[LAK on r2SCAN geometries] amorphous In-Ga oxide (In:Ga = 1:5), O atom (bonded to 1 In and 2 Ga; 2.83 Å from the defect) at interstitial H (charge +1; as a hydroxyl; nearest metals Ga at 2.2 Å, Ga at 2.5 Å, In at 2.6 Å, Ga at 2.8 Å and Ga at 3.0 Å) (remark: such values missed their lab check; a learned potential made the glass): C_Q(¹⁷O) = 5.04 MHz
[r2SCAN] amorphous multicomponent oxide with In, Ga and Zn cations in a mole ratio of 3:2:1, O atom (bonded to 3 In and 1 Ga at 1.86 to 2.60 Å), defect-free, quenched sample 8 (remark: such values missed their lab check; a learned potential made the glass): C_Q(¹⁷O) = -3.76 MHz, quadrupolar asymmetry parameter η_Q = 0.61